Calculated properties

According to optB86b-vdW, CsLiO (space group P21/c) has a net spin moment of 0.00 μB per atom.